Compound; Symmetry; Theory; Wavelength of the reflectance dip [nm]; Minimum reflectance of the dip [%]
IrPt2Sn4; R-3m; r2SCAN; 580; 47
Zn₃RhCa₄; Pmm2; r2SCAN; 400; 50
Nb₃Sr₄O₁₀; I4/mmm; r2SCAN; 540; 2
Sr2MgAl3Ge4; P-4m2; r2SCAN; 650; 43
TmAuIn; P-62m; r2SCAN; 440; 45
Sc4Rh3Ag; P4/mmm; r2SCAN; 450; 30
Ag4Zn2Ga; Cmmm; r2SCAN; 600; 60
LaCaSr₂O₄; P2/m; r2SCAN; 560; 2